Computed values

tin dioxide (Pbca); r2SCAN meta-GGA; density 6.61 g/cm3; E_hull (compound itself excluded from the hull) 62 meV per atom; cohesive energy 4.79 eV per atom [experimental value: SnO2 (tetragonal, P42/mnm): density = 7 g/cm³, cohesive energy = 1370 kJ/mol (atomization energy at 0 K)]
Co4RhIr (P4/mmm); r2SCAN meta-GGA; density 11.96 g/cm3; cohesive energy 5.23 eV per atom; DOS at the Fermi level 0.839 per eV per atom
Mg3Ga2Al2B8 (P-3m1); r2SCAN meta-GGA; density 3.67 g/cm3; E_hull (compound itself excluded from the hull) 40 meV per atom; cohesive energy 4.64 eV per atom; DOS at the Fermi level 0.13 per eV per atom
ScInSb2B3N3Te6 (P3); rev-vdW-DF2; density 5.33 g/cm3; E_hull (compound itself excluded from the hull) 27 meV per atom
Mo2MnB2 (P4/mbm); r2SCAN meta-GGA; density 8.36 g/cm3; E_hull (compound itself excluded from the hull) -64 meV per atom; cohesive energy 5.86 eV per atom; DOS at the Fermi level 0.33 per eV per atom
Ti5Ru5Sb (P3m1); r2SCAN+rVV10; density 8.40 g/cm3; E_hull (compound itself excluded from the hull) 67 meV per atom; cohesive energy 6.25 eV per atom; DOS at the Fermi level 0.38 per eV per atom
ScHf4N4 (I4/m); r2SCAN meta-GGA; density 11.66 g/cm3; E_hull (compound itself excluded from the hull) 77 meV per atom; cohesive energy 7.16 eV per atom; DOS at the Fermi level 0.32 per eV per atom
Li5NbO5 (C2/m); r2SCAN meta-GGA; density 3.24 g/cm3; E_hull (compound itself excluded from the hull) 10 meV per atom; cohesive energy 5.05 eV per atom
TlBi2 (Cmmm), NSP calculation; r2SCAN+rVV10; density 11.03 g/cm3; cohesive energy 2.48 eV per atom; DOS at the Fermi level 0.469 per eV per atom
Li2Mo6N9H (P3m1); r2SCAN meta-GGA; density 6.93 g/cm3; cohesive energy 5.23 eV per atom; DOS at the Fermi level 0.22 per eV per atom
Zn3NiO4 (Cmc21); r2SCAN+U; density 5.61 g/cm3; E_hull (compound itself excluded from the hull) 88 meV per atom
Sr6La2Al4O15 (Cmc21); r2SCAN meta-GGA; density 5.01 g/cm3; E_hull (compound itself excluded from the hull) 32 meV per atom; cohesive energy 6.09 eV per atom
ordered Hf0.5Zr0.5Ru (Fm-3m); r2SCAN meta-GGA; density 11.47 g/cm3; E_hull (compound itself excluded from the hull) 1 meV per atom; cohesive energy 6.95 eV per atom; DOS at the Fermi level 0.19 per eV per atom
LuTaV2O6 (R3); r2SCAN+U; density 7.80 g/cm3; E_hull (compound itself excluded from the hull) 37 meV per atom
Cu3O4 (P4/m); r2SCAN+U; density 4.85 g/cm3; E_hull (compound itself excluded from the hull) 111 meV per atom
ordered InI0.5Cl0.5 (I-4m2); r2SCAN+rVV10; density 5.02 g/cm3; E_hull (compound itself excluded from the hull) 22 meV per atom; cohesive energy 2.74 eV per atom
VWSe2S2 (P-6m2); r2SCAN+rVV10; density 6.60 g/cm3; E_hull (compound itself excluded from the hull) 63 meV per atom; cohesive energy 4.97 eV per atom; DOS at the Fermi level 0.25 per eV per atom
GaMoO3 (P63/mmc); r2SCAN+U; density 6.33 g/cm3; E_hull (compound itself excluded from the hull) -7 meV per atom
CaSm2Se4 (I-42d); HSEsol; density 6.54 g/cm3; E_hull (compound itself excluded from the hull) 13 meV per atom
Na3AgTe2 (Ibam); r2SCAN+rVV10; density 3.80 g/cm3; E_hull (compound itself excluded from the hull) 62 meV per atom; cohesive energy 2.74 eV per atom
ThVO4Br (C2/m); r2SCAN+rVV10; density 5.72 g/cm3; E_hull (compound itself excluded from the hull) -46 meV per atom; cohesive energy 6.50 eV per atom
ZnAlNOF6 (Imma); r2SCAN+rVV10; density 3.23 g/cm3; E_hull (compound itself excluded from the hull) 44 meV per atom; cohesive energy 4.30 eV per atom
Mg2Al3CrS8 (R-3m); r2SCAN meta-GGA; density 2.76 g/cm3; E_hull (compound itself excluded from the hull) 11 meV per atom; cohesive energy 4.30 eV per atom
NiMnO3 (R3c); r2SCAN+U; density 5.72 g/cm3; E_hull (compound itself excluded from the hull) 72 meV per atom
BeB2ON2 (Cmc21); r2SCAN meta-GGA; density 3.30 g/cm3; E_hull (compound itself excluded from the hull) 197 meV per atom; cohesive energy 6.48 eV per atom
K3Sr2P (P4/nmm); r2SCAN meta-GGA; density 1.72 g/cm3; E_hull (compound itself excluded from the hull) 139 meV per atom; cohesive energy 1.98 eV per atom; DOS at the Fermi level 0.45 per eV per atom
La4InS3 (Pm-3m); r2SCAN meta-GGA; density 5.65 g/cm3; E_hull (compound itself excluded from the hull) 86 meV per atom; cohesive energy 5.27 eV per atom; DOS at the Fermi level 0.29 per eV per atom
TiWO5 (P4/n); r2SCAN+U; density 5.50 g/cm3; E_hull (compound itself excluded from the hull) 90 meV per atom
L12 TiNi3; r2SCAN meta-GGA; density 8.16 g/cm3; E_hull (compound itself excluded from the hull) 17 meV per atom; cohesive energy 5.11 eV per atom; DOS at the Fermi level 0.18 per eV per atom
Be6SiO8 (P-42m); r2SCAN meta-GGA; density 3.08 g/cm3; E_hull (compound itself excluded from the hull) 68 meV per atom; cohesive energy 6.27 eV per atom
silicon telluride (R-3m); vdW-DF-cx; density 5.71 g/cm3; E_hull (compound itself excluded from the hull) 42 meV per atom; DOS at the Fermi level 0.48 per eV per atom [experimental value: Si2Te3 (hexagonal, P-31c): density = 4.53 g/cm³ (X-ray)]
Cu3ZnTe4 (I-42m); r2SCAN meta-GGA; density 6.18 g/cm3; E_hull (compound itself excluded from the hull) 48 meV per atom; cohesive energy 2.94 eV per atom; DOS at the Fermi level 0.64 per eV per atom